DFT results

With HSE06, we obtain for Sn2Ge5 (P1) a density of states within about 0.4 eV of the Fermi energy of 0.027 states/eV per atom.

Calculations on HgCd2SnS4 (I-4) with LDA (remark: doubtful: the cell and its end members may not have kept one structure) yield an excess enthalpy over a mechanical mixture of I-42m SnHg3S4 and I-42m SnCd3S4 of 0.688 meV atom⁻¹.

With HSE06, we obtain for MoZrO4(110) (I41/amd) (3.5 Å film) a net magnetic moment μ of 0.33 Bohr magnetons per atom.

With PBEsol, we obtain for Zr4NiGa (I422) a C33 of 145.1 GPa, a C44 of 24.33 GPa, a Poisson's ratio from the Hill-averaged bulk and shear moduli of 0.409, an aggregate compressional wave velocity V_P of 4.568 km/s, a shear sound speed (polycrystalline) of 1.788 km/s and a Debye temperature (elastic) of 227.6 K.